Computed values

Compound  System  Method  Remark  Result
methylated amorphous SiO2 (a model of SiOCH), with 2.8 Si-CH3 and 1.4 OH per nm²  bis(ethylcyclopentadienyl)ruthenium adsorbed on a full inhibitor layer of butyl(dimethylamino)dimethylsilane (bound by SiMe2(nBu)(NMe2) + H* → SiC6H15* + C2H7N; 0.7 per nm²), 1.45 nm² cell  transition-state theory on r2SCAN+rVV10  not checked against measurements; one patch of a glass that a learned potential made; the slab may have a lower form; with estimated vibrations  Arrhenius activation energy of molecular desorption (250 °C) 0.59 eV; log10 of the prefactor of molecular desorption in s⁻¹ (250 °C) 18.2; log10 of the rate constant of molecular desorption in s⁻¹ (150 °C) 11.2; log10 of the rate constant of molecular desorption in s⁻¹ (250 °C) 12.6
amorphous Al2O3 surface with an OH density of 7.2 nm⁻²  tetrakis(dimethylamido)hafnium adsorbed on a full inhibitor layer of (dimethylamino)trimethylsilane (bound by SiMe3(NMe2) + H* → SiC3H9* + C2H7N; 2.7 per nm²), A = 1.11 nm² per cell  transition-state theory on r2SCAN+rVV10  not checked against measurements; one patch of a glass that a learned potential made; the slab has a lower form; with estimated vibrations  Arrhenius activation energy of molecular desorption (250 °C) 0.69 eV; log10 of the prefactor of molecular desorption in s⁻¹ (250 °C) 19.1; log10 of the rate constant of molecular desorption in s⁻¹ (150 °C) 10.9; log10 of the rate constant of molecular desorption in s⁻¹ (250 °C) 12.5
clean tungsten (110) surface  tetrakis(dimethylamido)hafnium adsorbed on a full inhibitor layer of N,N-dimethylaniline (bound by PhNMe2 → C8H10N* + ½ H2; 2.0 per nm²), A = 1.48 nm² per cell  transition-state theory on r2SCAN+rVV10  not checked against measurements; with estimated vibrations  Arrhenius activation energy of molecular desorption (250 °C) 0.80 eV; log10 of the prefactor of molecular desorption in s⁻¹ (250 °C) 19.1; log10 of the rate constant of molecular desorption in s⁻¹ (150 °C) 9.5; log10 of the rate constant of molecular desorption in s⁻¹ (250 °C) 11.4; log10 of the rate constant of molecular desorption in s⁻¹ (350 °C) 12.6
amorphous HfO2 surface with an OH density of 6.7 nm⁻²  MoO2Cl2 adsorbed on a full inhibitor layer of (dimethylamino)trimethylsilane (bound by SiMe3(NMe2) + H* → SiC3H9* + C2H7N; 2.5 per nm²), less one molecule per cell,, A = 1.19 nm² per cell  transition-state theory on r2SCAN+rVV10  not checked against measurements; one patch of a glass that a learned potential made; with estimated vibrations  Arrhenius activation energy of molecular desorption (400 °C) 1.59 eV; log10 of the prefactor of molecular desorption in s⁻¹ (400 °C) 18.7; log10 of the rate constant of molecular desorption in s⁻¹ (250 °C) 3.4; log10 of the rate constant of molecular desorption in s⁻¹ (400 °C) 6.8; log10 of the rate constant of molecular desorption in s⁻¹ (550 °C) 9.0
clean ruthenium (0001) surface  tetrakis(dimethylamido)hafnium adsorbed on a full inhibitor layer of C6H6 (bound by C6H6 → C6H6*; 2.5 per nm²), A = 1.57 nm² per cell  transition-state theory on r2SCAN+rVV10  not checked against measurements; with estimated vibrations  Arrhenius activation energy of molecular desorption (250 °C) 0.74 eV; log10 of the prefactor of molecular desorption in s⁻¹ (250 °C) 19.1; log10 of the rate constant of molecular desorption in s⁻¹ (150 °C) 10.2; log10 of the rate constant of molecular desorption in s⁻¹ (250 °C) 12.0; log10 of the rate constant of molecular desorption in s⁻¹ (350 °C) 13.1
a-Si3N4 with 4.3 NH2/nm² and 4.3 NH/nm²  (cyclopentadienyl)tris(dimethylamido)hafnium adsorbed on a full inhibitor layer of trichloro(propyl)silane (bound by Si(nPr)Cl3 + H* → SiC3H7Cl2* + HCl; 2.6 per nm²), A = 1.16 nm² per cell  transition-state theory on ωB97M-V//r2SCAN+rVV10  not checked against measurements; one patch of a glass that a learned potential made; the slab has a lower form; with estimated vibrations  Arrhenius activation energy of molecular desorption (250 °C) 0.83 eV; log10 of the rate constant of molecular desorption in s⁻¹ (150 °C) 9.2; log10 of the rate constant of molecular desorption in s⁻¹ (250 °C) 11.1; log10 of the rate constant of molecular desorption in s⁻¹ (350 °C) 12.4